Calculations on Cd2Sn2S3Se (space group R3m) with TPSSh yield a computed band gap E_g of 0.44 eV.
Calculations on AgAu4Zr (space group C2/m) with PBEsol yield a lowest optical phonon frequency at Γ (imaginary shown as negative) of 19.78 1/cm.
With LDA, we obtain for CuAu-ordered In0.5Ga0.5P (space group P-4m2) a ΔH_f of -0.29 eV per atom.
With r²SCAN, we obtain for Al3Au5 (space group P4/mmm) an average DOS within approximately ±0.2 eV of the Fermi level of 0.247 states/eV per atom.
Calculations on SrCa2LaRh (space group P4/mmm) with r²SCAN yield an atomic volume of 37.1 A^3/atom.
With LDA, we obtain for CsYCdCl6 (space group P312) a VRH shear modulus G of 4.97 GPa, a Hill Young's modulus E_H of 13.32 GPa, an elastic modulus C11 of 35.34 GPa, an elastic modulus C12 of 21.58 GPa and an elastic modulus C13 of 14.02 GPa.
With MS-PBEl, we obtain for AlGeNi (space group F-43m) (+1.6% uniaxial strain parallel to [110]) an atomic volume of 14.7 A^3/atom.
Calculations on Cs2PtS2 (space group Immm) with PBEsol yield an atomic volume of 28.0 A^3/atom.
With LDA, we obtain for BiBrTe (space group P2_1/m) a highest zone-center phonon frequency of the computed cell of 159.2 1/cm.
With LDA, we obtain for CdAl4P4S (space group R3m) a m_e* of 0.34 mₑ.
Calculations on AgInZr (space group P6_3/mmc) with PBEsol yield an atomic volume of 19.8 A^3/atom.
Calculations on CuAl3As2Se2 (space group P-4m2) with r²SCAN yield a static dielectric constant κ of 9.6.